Computed values

According to r2SCAN, Ce₂Be₁₇ (space group R-3m, #166) has a total magnetic moment per atom of 0.00 Bohr magnetons per atom.
At the r2SCAN level, NdTaO₄ (neodymium tantalate) (space group P2₁, #4) (remark: 4f moments left out) shows a total magnetic moment per atom of 0.00 Bohr magnetons per atom.
At the HSE06 level, α-magnesium orthogermanate shows a total magnetic moment per atom of 0.00 Bohr magnetons per atom.
At the r2SCAN+rVV10 level, Cs₂K₂MgIn₂As₄ (space group Pbcm, #57) shows a total magnetic moment per atom of 0.00 Bohr magnetons per atom.
According to r2SCAN, RuPt (space group P4/nmm) has a total magnetic moment per atom of 0.00 Bohr magnetons per atom.
At the r2SCAN level, NiAs-type manganese selenide shows a total magnetic moment per atom of 0.00 Bohr magnetons per atom.
At the r2SCAN+U+rVV10 level, β′-lithium nickel phosphate shows a total magnetic moment per atom of 0.00 Bohr magnetons per atom.
According to r2SCAN, Al2Cr3O12 (space group P21/c) has a total magnetic moment per atom of 0.00 Bohr magnetons per atom.